DFT results

GaZnAg₃Mg (P2₁/m, no. 11) / PET-OMat-S (machine-learned potential) / minimum optical phonon frequency ω_min at the Γ point (imaginary modes negative): 50.89 cm^-1
ZnNiPtHf (I4̄m2, no. 119) / PET-OMat-S (machine-learned potential) / minimum optical phonon frequency ω_min at the Γ point (imaginary modes negative): 124.6 cm^-1
Zn₅S₄Te (I4̄, no. 82) / Stillinger-Weber (force field) / minimum optical phonon frequency ω_min at the Γ point (imaginary modes negative): 112.9 cm^-1
ZnZr₆Sb₂ (P6̄2m, no. 189) / PBEsol / minimum optical phonon frequency ω_min at the Γ point (imaginary modes negative): 98.46 cm^-1